Computed values

amorphous InGaZnO4 (cooled at 3 K/ps), Ga atom (bonded to 5 O; 3.11 Å from the defect) at an O vacancy (charge +2; the missing O was bonded to 1 Ga and 2 Zn; nearest metals Ga at 2.0 Å, Zn at 2.1 Å, Zn at 2.7 Å, Ga at 3.1 Å and Ga at 3.1 Å)
functional: HSE06 on r²SCAN geometries
remark: such values missed their lab check; a learned potential made the glass; the structure isn't a minimum in HSE06; includes a lasting rearrangement of the glass
C_Q(⁷¹Ga): -20.6 MHz